Computed values

the gas-phase ion-pair formation e⁻ + GeCp(OH) → Ge(OH)⁺ + Cp⁻ + e⁻ by PBE0-D3(BJ)//ωB97X-D3(BJ) (remark: not checked against measurements) → thermodynamic threshold energy at 0 K 8.00 eV
the reaction Al(CH2CHCH2)Cl* → Al(CH2CHCH2)* + Cl* on Al/Co-terminated CoAl(110) by r²SCAN+rVV10//rev-vdW-DF2 (remark: the same calculation in rev-vdW-DF2 missed its lab check; the slab's lower magnetic state isn't used) → reaction barrier measured from the adsorbed reactant 0.38 eV
cation–anion codoped Pca2₁ HfO<sub>2</sub> (La on 6.25% of cation sites, F on 3.12% of anion sites), zero stress, single Hf<sub>30</sub>La<sub>2</sub>O<sub>62</sub>F<sub>2</sub> SQS, homogeneous polarization switching via the tetragonal phase by HSE06 on r²SCAN+rVV10 geometries (remark: not checked against measurements; the tetragonal structure is distorted) → energy barrier to polarisation reversal, ΔE<sub>b</sub> 64.2 meV per formula unit
TiAl (P4/mmm), free-standing 0.69 nm thick (111) film, indices of the four-atom cell, 3 atomic layers, 300 K, current along [1-10] by PBEsol on rescaled r²SCAN geometries (remark: not checked against measurements; functionals differ widely on its moments; another spin state competes) → conductance per unit width in the ballistic limit 6.96 G₀/nm, ballistic conductance normalised to cross-sectional area 0.782 ×10¹⁵ S/m², ballistic conductance per area normalized to the bulk value 0.882, relative conductivity σ/σ<sub>bulk</sub> (constant-τ approximation, same τ for both) 0.571, relative contribution of the majority spin channel to the total ballistic conductance 45 %
gaseous Hf(CH2SiH2CH2SiH2(cyclo[CHCHCHCHCH]))(CH3)2Cp by ωB97X-D3(BJ) → electric dipole moment 1.75 D
gas-phase dissociation SiMeBr3⁻ → SiMeBr2⁻ + Br by ωB97M-V//ωB97X-D3(BJ) (remark: not checked against measurements) → D(0 K) 2.19 eV
hydroxylated monoclinic HfO2(-111), with 2.3 terminal OH and 2.3 bridging OH per nm², reaction O-H* + Hf(MeCp)2Me(OMe) → O-Hf(MeCp)Me(OMe)* + MeCpH (first ligand exchange), 1.31 nm² cell by ωB97M-V//r²SCAN+rVV10 (remark: r2SCAN+rVV10 missed its lab check on barriers; a higher saddle may lie on the way; crowded by its periodic images) → activation barrier relative to the adsorbed state 1.54 eV, transition state energy with respect to the isolated reactants -0.14 eV, E<sub>b</sub>,rev referenced to the adsorbed products 2.19 eV, energetic span δE, max(E<sub>j</sub> − E<sub>i</sub>) with state j after state i, desorption included 1.54 eV
amorphous Ta<sub>2</sub>O<sub>5</sub> surface bearing 4.7 OH groups per nm², tetrakis(dimethylamido)hafnium adsorbed on a full inhibitor layer of aniline (bound by aniline + OH* → C6H6N* + H2O; 3.9 per nm²), less one molecule per cell,, A = 1.27 nm², P = 10 Pa by transition-state theory on HSE06-D3(BJ)//r²SCAN+rVV10 (remark: not checked against measurements; one patch of a glass that a learned potential made; the slab has a lower form; with estimated vibrations) → log10(equilibrium coverage) of the molecularly adsorbed species at 250 °C, as a fraction of sites and with reactions neglected -8.2
La<sub>2</sub>Si<sub>2</sub>O<sub>7</sub> in the amorphous state, reaction Si-O + H2O → Si-OH + H-O of one molecule with one Si-O bond, for cleavage of an individual 1.59 Å Si–O bond chosen for a low-lying transition state, target Si bearing 4 O, departing O shared by 1 Si and 2 La at 105° and 141° to that bond by rev-vdW-DF2 on r²SCAN+rVV10 geometries (remark: not checked against measurements; a learned potential made the glass; other bonds change too; the search is unsure in glasses with a metal) → pre-reaction complex (PRC) formation energy from the free gas molecule and the empty glass host -0.52 eV
wurtzite Al<sub>0.67</sub>Sc<sub>0.33</sub>N(0001) thin-film capacitor with its top and bottom Au(111) electrodes shorted together, t<sub>FE</sub> = 8 cation layers, ordered alloy (minority-cation zigzag chains), Au (fcc) strained to the FE, abrupt interfaces, single domain by self-consistent HSE06 on r²SCAN+rVV10 geometries (remark: not checked against measurements; an electrode reconstructed; a hybrid is unreliable in the metal) → out-of-plane E-field in the film (negative if depolarizing) -4.6 MV/cm
monoclinic ZrO2 (P21/c), Al on Zr's site, charge +1, spin 1, about C1 symmetry, nucleus: O with 1 Al at 2.10 Å and 2 Zr at 2.28 to 2.41 Å, with the most spin by r²SCAN on HSE06 geometries (remark: a lower, rearranged state exists) → electric quadrupole interaction constant eQV_zz/h of O-17 -12.6 MHz, N↑ − N↓ in the atom's Voronoi cell 0.850 electrons
C<sub>2</sub>H<sub>4</sub> on Al-terminated θ-CuAl<sub>2</sub>(001) with 4.1 preadsorbed C<sub>2</sub>H<sub>5</sub> per nm², slab cell with a surface area of 1.46 nm² by rev-vdW-DF2 (remark: the surface itself rearranges) → sum of net atomic Bader charges over the adsorbate -1.35 e, ΔΦ (after minus before adsorption) 0.00 eV, highest harmonic vibrational frequency of the adsorbate 2941 1/cm
gaseous PdH⁻, anion of: palladium monohydride by ωB97M-V//ωB97X-D3(BJ) → ground-state multiplicity 1
gaseous AsHBr2, name: dibromoarsine by ωB97X-D3(BJ) → arsenic–hydrogen distance 1.519 Å, distance from central As to ligand Br 2.320 Å, ∠Br–As–Br 101 °, Br–As–H valence angle 94 °
an isolated pair of neutral Al and Si atoms, lowest electronic state found, the interaction energy over the bare nuclei's repulsion by scalar-relativistic r²SCAN (remark: not checked against measurements) → screening function φ(0.125 Å) 0.447, screening function φ(0.15 Å) 0.396, screening function φ(0.2 Å) 0.310, screening function φ(0.25 Å) 0.244, screening function φ(0.3 Å) 0.195, screening function φ(0.35 Å) 0.160
vapor-phase Zn(O<sub>2</sub>CH) splitting into one zinc atom and O<sub>2</sub>CH by ωB97M-V//ωB97X-D3(BJ) (remark: not checked against measurements) → bond dissociation energy at 0 K 2.16 eV